Calculated properties

Compound & Space group & System & observed & Theory & Result \\
\hline
NaNO2 & Imm2 & at 10 GPa & NaNO2 (Imm2) at ambient pressure: optical gap = 3.14 eV (single crystal, 298 K, approximate, optical absorption edge) & DFT (PBEsol) & calculated E$_g$ (direct) 2.241 eV \\
trigonal Zn$_3$Cd$_3$S$_2$Se$_4$ & P3m1, trigonal & - & - & WC & calculated E$_g$ (direct) 0.628 eV \\
Mg2STe & P3m1 & +2.25% biaxial strain in the (0001) plane & - & hybrid DFT (HSE06) & calculated E$_g$ (direct) 2.467 eV; E(ε) − E(0) 6.564 meV per atom; avg. in-plane stress (+ = tension) 1.621 GPa \\
K2TiH6 & P-62m & on the lattice of K2HfH6 & - & hybrid DFT (HSE06) & calculated E$_g$ (direct) 4.010 eV \\
orthorhombic AlGa$_3$P$_4$ & Pmm2, orthorhombic & in the unit cell of Ga$_3$AlAs$_4$ & - & SCAN0 & calculated E$_g$ (direct) 2.849 eV \\
rhombohedral Cd$_5$MgTe$_6$ & R3, rhombohedral & - & - & AM05 & calculated E$_g$ (direct) 0.936 eV \\
monoclinic Be$_2$Ge$_2$P$_3$Sb & C2, monoclinic & - & - & DD-r2SCANH & calculated E$_g$ (direct) 1.451 eV \\
monoclinic ZnHgSe$_2$ & Cm, monoclinic & pressure: 1 GPa & - & MN12-SX & calculated E$_g$ (direct) 0.877 eV \\